DFT results

| Compound | Space group | Case | Functional | Remark | Result |
|---|---|---|---|---|---|
| Ga₃In₂P₂As₃ | Imm2 | +2% equibiaxial strain in (001) | PET-MAD-S 1.6 (machine-learned potential) | - | lowest optical phonon frequency at Γ (imaginary shown as negative) 52.38 cm⁻¹ |
| Ti2PtS4Se2 | C2/m | - | rVV10 | - | lowest optical phonon frequency at Γ (imaginary shown as negative) -70.41 cm⁻¹ |
| AuRaSeF | P4/nmm | -1.5% equibiaxial strain in (110) | HSE06 | - | lowest optical phonon frequency at Γ (imaginary shown as negative) -57.98 cm⁻¹ |
| V₃HfP₂ | I4mm | -1.5% equibiaxial strain in (110) | HSE06 | - | lowest optical phonon frequency at Γ (imaginary shown as negative) 117.9 cm⁻¹ |
| AlCuPdIr | F4̄3m | +0.5% strain applied along the [110] axis | HSE06 | - | lowest optical phonon frequency at Γ (imaginary shown as negative) 157.9 cm⁻¹ |
| PdMgSrGe₂ | I4̄m2 | shear strain of +4.5% between the [100] and [001] directions | HSE06 | - | lowest optical phonon frequency at Γ (imaginary shown as negative) 86.03 cm⁻¹ |
| Ba2AuN | R-3m | - | r2SCAN | - | lowest optical phonon frequency at Γ (imaginary shown as negative) 52.97 cm⁻¹; average κ_L at 300 K 0.965 W/m-K; lattice thermal conductivity perpendicular to the c axis at 300 K 0.945 W/m-K; lattice thermal conductivity in the c direction at 300 K 1.005 W/m-K; orientation-averaged phonon thermal conductivity at 300 K for isotopically pure material 0.965 W/m-K |
| InSn | P63/mmc | - | r2SCAN | - | lowest optical phonon frequency at Γ (imaginary shown as negative) 73.98 cm⁻¹ |
| MoKCs₂BrF₅ | I4mm | (001) plane strained biaxially by +3%, remaining dimensions unchanged | HSE06 | - | lowest optical phonon frequency at Γ (imaginary shown as negative) 47.66 cm⁻¹ |
| HfRhIrSn | F-43m | - | r2SCAN | - | lowest optical phonon frequency at Γ (imaginary shown as negative) 56.00 cm⁻¹ |
| SnCdS₂ | P4/mmm | - | HSE06 | - | lowest optical phonon frequency at Γ (imaginary shown as negative) -32.22 cm⁻¹ |
| Ti₄WC₅ | I4/m | - | PET-OMAD-S (machine-learned potential) | - | lowest optical phonon frequency at Γ (imaginary shown as negative) 181.7 cm⁻¹ |
| Ag₂BaSiS₄ | I222 | - | r2SCAN | - | lowest optical phonon frequency at Γ (imaginary shown as negative) 31.95 cm⁻¹; ε_∞ (isotropic average) 5.622; directionally averaged long-wavelength refractive index 2.371 |
| Cd₅CoLa | P4/mmm | - | HSE06 | doubtful: the cells may be in different spin or electronic states, so their differences needn't come from the stated change | lowest optical phonon frequency at Γ (imaginary shown as negative) -32.61 cm⁻¹ |
| Sr4SnTe5 | I4/mmm | -0.75% uniaxial strain along [001] | PBEsol | - | lowest optical phonon frequency at Γ (imaginary shown as negative) -49.33 cm⁻¹ |
| HfSeH₂ | R3̄m | -1% equibiaxial strain in (0001) | r2SCAN+D3(BJ) | - | lowest optical phonon frequency at Γ (imaginary shown as negative) 45.98 cm⁻¹ |
| CIN | R3m | at 3 GPa | vdW-DF2 | - | lowest optical phonon frequency at Γ (imaginary shown as negative) 159.2 cm⁻¹ |
| GaBrI2 | C2/m | at 1.5 GPa | LDA | - | lowest optical phonon frequency at Γ (imaginary shown as negative) 25.93 cm⁻¹ |
| Cu₂Pd | C2/m | 2 GPa | r2SCAN | - | lowest optical phonon frequency at Γ (imaginary shown as negative) 108.8 cm⁻¹ |
| PdV₂C | R3m | - | PBEsol | - | lowest optical phonon frequency at Γ (imaginary shown as negative) 109.1 cm⁻¹ |
| Au₂BaP₄ | I4/mmm | - | PBEsol | - | lowest optical phonon frequency at Γ (imaginary shown as negative) 12.18 cm⁻¹; phonon-limited in-plane resistivity ρ_ab at 300 K 268.0 micro-ohm cm; c-axis electron-phonon resistivity at 300 K 110.1 micro-ohm cm; λ_ep 1.418; average distance an electron travels between collisions at 300 K 2.487 nm |
| AuK₃O₂ | Ibam | - | LDA | - | lowest optical phonon frequency at Γ (imaginary shown as negative) 61.72 cm⁻¹ |
| hexagonal yttrium oxysulfide | - | - | r2SCAN | - | lowest optical phonon frequency at Γ (imaginary shown as negative) 141.2 cm⁻¹ |
| MoTa₇ | Cmmm | -1.6% equibiaxial strain in (010) | EAM (force field) | - | lowest optical phonon frequency at Γ (imaginary shown as negative) 83.89 cm⁻¹ |
| Ru3Al2Si | P4/mmm | on the lattice of Co3Al2Si | r2SCAN | - | lowest optical phonon frequency at Γ (imaginary shown as negative) 155.3 cm⁻¹ |
| AgK₃Rb₂O₂Te | Pmm2 | +3% equibiaxial strain in (100) | r2SCAN | - | lowest optical phonon frequency at Γ (imaginary shown as negative) 46.69 cm⁻¹; ε_∞ (isotropic average) 3.184; directionally averaged long-wavelength refractive index 1.784 |
| MoGeO₂ | R3̄m | -2% strain applied along the [112̄0] axis | PBEsol | - | lowest optical phonon frequency at Γ (imaginary shown as negative) 75.05 cm⁻¹ |
| AlHg₂AuS₄ | I4̄2m | - | PBEsol | - | lowest optical phonon frequency at Γ (imaginary shown as negative) 11.91 cm⁻¹ |
| CaSF | C2/m | cell parameters taken from BaSF | PBEsol | - | lowest optical phonon frequency at Γ (imaginary shown as negative) -73.89 cm⁻¹ |
| IrCu2Al3 | P-3m1 | - | PBEsol | - | lowest optical phonon frequency at Γ (imaginary shown as negative) 102.8 cm⁻¹; phonon-limited in-plane resistivity ρ_ab at 300 K 10.69 micro-ohm cm; c-axis electron-phonon resistivity at 300 K 14.39 micro-ohm cm; λ_ep 0.343; average distance an electron travels between collisions at 300 K 11.55 nm |
| Na2Pt3Te4 | Fmmm | - | PBEsol | - | lowest optical phonon frequency at Γ (imaginary shown as negative) -32.61 cm⁻¹ |
| ZrPtSn | F-43m | +3% uniaxial strain along [001] | BEEF-vdW | - | lowest optical phonon frequency at Γ (imaginary shown as negative) 150.1 cm⁻¹ |